Crystal & Space group & Case & Functional & Result \\
\hline
BaRuSbF & P4/nmm & no spin & r2SCAN & density 6.88 g/cm³; cohesive energy 4.86 eV/atom; states at Fermi level 0.197 per eV per atom \\
Ca3CoB & P4/nmm & - & r2SCAN & density 2.38 g/cm³; energy above competing phases 23 meV/atom; cohesive energy 3.60 eV/atom; states at Fermi level 0.48 per eV per atom \\
ZnFeCrO$_{4}$ spinel & Imma & - & r2SCAN & density 5.38 g/cm³; energy above competing phases 14 meV/atom; cohesive energy 4.96 eV/atom \\
LuMoO4(OH) & P21/c & - & r2SCAN & density 6.16 g/cm³; energy above competing phases -42 meV/atom; cohesive energy 5.88 eV/atom \\
monoclinic RbLi₂YF₆ & P2₁/m & - & r2SCAN & density 4.04 g/cm³; energy above competing phases 52 meV/atom; cohesive energy 4.94 eV/atom \\
monoclinic Ca₂TiReO₆ & P2₁/c & - & r2SCAN & density 5.96 g/cm³ \\
KMgAlP2 & I-4m2 & - & LAK & density 2.15 g/cm³; energy above competing phases 33 meV/atom \\
Se$_{6}$Br$_{2}$Cl$_{2}$ & P$\bar{1}$ & - & r²SCAN+rVV10 & density 4.20 g/cm³; energy above competing phases 21 meV/atom; cohesive energy 2.33 eV/atom \\